DFT results

| compound | symmetry | theory | magnetocrystalline anisotropy K [MJ/m³] | magnetocrystalline anisotropy energy [meV per magnetic atom] |
|---|---|---|---|---|
| MgZn₂V₃O₈ | C2/m | r2SCAN + spin-orbit coupling | 0.074 | 0.023 |